DFT results

Within r2SCAN, Eu$_{2}$DyNbO$_{6}$ (No. 87) is found to have a net moment without the 4f moments of Dy of 14 μB per formula unit and a magnetisation without the 4f moments of Dy of 1.17 T.

GdDyZn$_{2}$As$_{2}$O$_{2}$ (No. 99) was studied in r2SCAN, where its net moment without the 4f moments of Dy equals 0.00 μB per formula unit.